DFT results

Formula & Symmetry & Method & Energy of mixing from WMo3Se2Te6 and WMo3S2Te6 in the Pm structure [meV/atom] \\
\hline
ordered W₀.₂₅Mo₀.₇₅Se₀.₂₅S₀.₂₅Te₁.₅ & Pm & rev-vdW-DF2 & -0.511 \\